Calculated properties

(Mg, Ge)-codoped w-GaN with Mg on 12.5% and Ge on 12.5% of cation sites, 0 GPa, Ga36Mg6Ge6N48 quasirandom supercell, single configuration by LDA (remark: not checked against measurements) -> open-circuit LA velocity along c, vL^D 7.98 km/s